First-principles data

According to PBE, BaFe2S3 in #63 (remark: doubtful: it includes the strain energy of another functional's geometry) has a formation energy of -0.96 eV/atom.
At the PET-OMat-S (machine-learned potential) level, ScNbPb4 in #97 shows a formation energy of 0.03 eV/atom.
According to vdW-DF-cx, Chevrel-phase LiMo6Se8 has a formation energy of -0.61 eV/atom.
According to PBEsol, Pb2SnZrO6 in #123 has a formation energy of -2.00 eV/atom.